* BaMnS2O8 in R-3, no. 148: M06-SX maximum site-projected spin moment 4.671 μB